Computed values

We ran PBE0 on Al<sub>3</sub>Ga<sub>2</sub>As<sub>5</sub> [Imm2] (remark: without LO-TO splitting) and found that its top optical phonon is 372 cm-1.
When B2 NiAl [Pm-3m] (+3% shear strain between [110] and [001]) is calculated with CHGNet 0.3.0 (machine-learned potential) (remark: without LO-TO splitting), the top optical phonon is 203 cm-1.
When Ca2HgZn3O6 [P3m1] is calculated with DFT-PBEsol (remark: without LO-TO splitting), the top optical phonon is 593 cm-1.
When AgAl4 [R-3m] (-2% uniaxial strain along [11-20]) is calculated with PET-OMAD-S (machine-learned potential) (remark: without LO-TO splitting), the top optical phonon is 317 cm-1.